Simulation summary

| compound | case | method | remark | infrared intensity (per cell, field normal to the surface) [km/mol] |
|---|---|---|---|---|
| (101) surface of α-cristobalite SiO2 with 4.9 Q³ silanols/nm² | band of the O-H stretch of hydrogen-bonded OH bonded to Hf and Si (one mode per cell) at the reacting site before the step O-HfCl3* + HCOOH → O-HfCl2(O2CH)* + HCl (earlier: HfCl4 binds at O-H and loses Cl as HCl), cell covering 1.6 square nanometres | r²SCAN+rVV10 | not checked against measurements | 0.1 |